Simulation summary

Q: What does LAK on r2SCAN geometries give for a Ga atom (bonded to 5 O; 3.49 Å from the defect) at interstitial H (charge -1; as H on metal; nearest metals Zn at 1.7 Å, Zn at 1.8 Å, Ga at 3.0 Å, Ga at 3.0 Å and Zn at 3.2 Å) in amorphous-phase InGaZnO$_4$ (remark: such values missed their lab check; a learned potential made the glass; usually not the lowest form at this charge)?
A: The quadrupole coupling C_Q of ⁷¹Ga is 12.8 MHz.